Compound  Case  Method  Remark  Initial-state O 1s binding energy relative to the average for oxygen in the defect-free film [eV]  Initial-state oxygen 1s core-electron binding energy minus that of the same atom without the defect [eV]
low-density a-InGaZnO4 model with ρ = 5.24 g·cm⁻³  O atom (bonded to 2 Ga and 1 Zn; 2.75 Å from the defect) at an O vacancy holding two H (charge +2; as one H on metal and a hydroxyl; the missing O was bonded to 2 Ga and 1 Zn; nearest metals Ga at 1.8 Å, Zn at 2.0 Å, Ga at 2.7 Å, Zn at 3.1 Å and Zn at 3.6 Å)  r2SCAN meta-GGA  not checked against measurements; a learned potential made the glass; without the cell's charged background, about 0.2 eV higher per unit of positive charge; with the core hole its sign may differ  0.06  0.07